Formula & Case & Method & Remark & Result \\
\hline
aminated monoclinic HfO2(001), with 3.8 bridging NH2 and 3.8 bridging OH per nm² & reaction O-H* + Ru(EtCp)2 → O-Ru(EtCp)* + EtCpH (Ru(EtCp)2 = bis(ethylcyclopentadienyl)ruthenium), 1.06 nm² cell, gas at 10 Pa & transition-state theory on HSE06-D3(BJ)//r2SCAN+rVV10 & not checked against measurements; the slab has a lower form & Arrhenius activation energy of desorption of the gaseous product (250 °C) 0.70 eV; log10 of the rate constant of desorption of the gaseous product in s⁻¹ (250 °C) 11.8 \\
bare W(110) & reaction [C6H5N]H* + AlMe2(OiPr) → [C6H5N]AlMe(OiPr)* + CH4 (AlMe2(OiPr) = isopropoxodimethylaluminium) at a full inhibitor layer of aniline (bound by aniline → C6H6N* + ½ H2; 2.7 per nm²), 1.48 nm² cell & r2SCAN+rVV10 & not checked against measurements & transition-state energy (relative to the separated reactants) -0.07 eV; activation barrier (from the adsorbed state) 1.29 eV; reaction energy (from the separated reactants to the adsorbed products) -1.45 eV; reaction energy (from the separated reactants to the separated products) -1.25 eV \\
clean TiN (100) facet & reaction Mo(cht)(CO)3 → C10H7MoO3* + H* (by C-H scission, on the surface's metal atoms; Mo(cht)(CO)3 = tricarbonyl(cycloheptatriene)molybdenum) at a full inhibitor layer of 3-hexyne (bound by hexyne → C6H9* + ½ H2; 2.8 per nm²), cell footprint 1.78 nm², gas pressure set to 10 Pa & transition-state theory on rev-vdW-DF2//r2SCAN+rVV10 & not checked against measurements; a product has no bond to the surface, and might desorb; with estimated vibrations & log10 of the net rate per site in s⁻¹, ignoring competing reactions (150 °C) -26.8; log10 of the net rate per site in s⁻¹, ignoring competing reactions (250 °C) -22.3; log10 of the net rate per site in s⁻¹, ignoring competing reactions (350 °C) -19.2 \\
amorphous SiO$_2$ surface with an OH density of 4.1 nm⁻² & reaction [C8H17O3P]H* + Ru(EtCp)2 → [C8H17O3P]Ru(EtCp)* + EtCpH (Ru(EtCp)2 = bis(ethylcyclopentadienyl)ruthenium) at a full inhibitor layer of octylphosphonic acid (bound by OctPO3H2 + OH* → PC8H18O3* + H2O; 4.1 per nm²), less one molecule per cell,, cell footprint 1.45 nm², gas pressure set to 10 Pa & transition-state theory on optB88-vdW//r2SCAN+rVV10 & not checked against measurements; a higher saddle may lie on the way; from a constrained structure, not a true saddle; one patch of a glass that a learned potential made; the reference layer relaxed to a lower form; the slab has a lower form; with estimated vibrations & Arrhenius activation energy of the reaction from the adsorbed state (250 °C) 2.95 eV; log10 of the rate constant of the reaction from the adsorbed state in s⁻¹ (250 °C) -17.4; log10 of the reverse rate constant in s⁻¹ (250 °C) 7.9 \\